r²SCAN gives NiGeP [P21/c, #14] a magnetization M of 0.0 μB per atom. HSE06 predicts that Sr2Si5N8 [Pmn21] has a magnetization M of 0.0 μB per atom. r2SCANh predicts that Zn2TiO4 [Imma, #74] has a magnetization M of 0.0 μB per atom. r²SCAN gives Rh2Ir3 [I4/mmm, #139] a magnetization M of 0.0 μB per atom.